Ba2CaAl2Ge2 in Immm was studied in DFT-PBE, where its ΔHf equals -0.47 eV per atom.

Within DFT-r2SCAN, Ga2Ti4N3 in R-3m is found to have a ΔHf of -1.42 eV per atom.